Computed values

formula & system & theory & result \\
\hline
gaseous CdH2 & name: cadmium dihydride & ωB97M-V//ωB97X-D3(BJ) & change in cation energy upon geometry optimization from the neutral structure -0.17 eV \\
gaseous GaH2I & name: dihydridoiodogallium & ωB97M-V//ωB97X-D3(BJ) & change in cation energy upon geometry optimization from the neutral structure -0.26 eV; anion relaxation energy (E_relaxed − E_neutral geometry) -0.55 eV \\
gaseous Mo(EtCp)2H2 & name: bis(ethylcyclopentadienyl)dihydridomolybdenum & ωB97M-V//ωB97X-D3(BJ) & change in cation energy upon geometry optimization from the neutral structure -0.20 eV \\
gaseous SiMe3(NiPr2) & name: (diisopropylamino)trimethylsilane & ωB97M-V//ωB97X-D3(BJ) & change in cation energy upon geometry optimization from the neutral structure -0.42 eV \\
gaseous HfCp2F2 & name: bis(cyclopentadienyl)difluorohafnium & ωB97M-V//ωB97X-D3(BJ) & change in cation energy upon geometry optimization from the neutral structure -0.31 eV \\
gaseous Hf(SMe)4 & name: tetrakis(methanethiolato)hafnium & ωB97M-V//ωB97X-D3(BJ) & change in cation energy upon geometry optimization from the neutral structure -0.63 eV; anion relaxation energy (E_relaxed − E_neutral geometry) -0.55 eV \\
gaseous PdI2 & name: palladium diiodide & ωB97M-V//ωB97X-D3(BJ) & energy of the rearranged cation relative to the cation at the neutral geometry -0.68 eV; anion relaxation energy (E_relaxed − E_neutral geometry) -1.33 eV \\
gaseous RuF2 & name: ruthenium difluoride & ωB97M-V//ωB97X-D3(BJ) & change in cation energy upon geometry optimization from the neutral structure -0.24 eV; anion relaxation energy (E_relaxed − E_neutral geometry) -0.10 eV \\